Calculated properties

With HSE06, we obtain for Co incorporated on the Si sublattice in 3C-SiC [F4̄3m, no. 216] (overall spin moment 1 μB when the defect charge is 0, 2 μB when it is -1, metastable arrangement when it is -1) a trap level Et − Ev (0/-1) of 1.38 eV and a trap depth Ec − Et (0/-1) of 0.85 eV.